Simulation summary

(010) SnSi₂Ge₃ surface [Imm2, No. 44], H-terminated 6.1 Å slab by HSE06@PBE -> electron affinity 3.02 eV
(110) HfSi₂C₃ surface [Cmc2₁, No. 36], t_film = 9.9 Å by HSEsol -> electron affinity 2.68 eV
α-SnS [Pnma], (010) surface, 8.0 Å film by DFT (r2SCAN) -> electron affinity 3.99 eV [experiment: SnS (Pnma): electron affinity 3.65 eV (single crystal, 300 K, XPS and IPES)]
(112̄0) Hg₂Zn₂Se₂TeS surface [R3m, No. 160], t_film = 6.4 Å by DFT (LDA) -> electron affinity 4.54 eV
(100) intermetallic InGa₂Bi₃ surface [I4̄m2, No. 119], t_film = 9.3 Å by DFT-PBE -> electron affinity 4.03 eV
AgBiSCl2 [Cmcm], (100) surface, 4.0 Å film by PBE0@PBE -> electron affinity 3.60 eV
(112̄0) hexagonal CdTe surface [P6₃mc, No. 186], t_film = 4.6 Å by hybrid DFT (HSE06) -> electron affinity 2.97 eV [experiment: CdTe (F-43m): electron affinity 4.28 eV (p-type)]
(101̄0) wurtzite AlAs surface, t_film = 3.5 Å by DFT-PBE -> electron affinity 3.23 eV [experiment: AlAs (F-43m): electron affinity 3.5 eV (300 K)]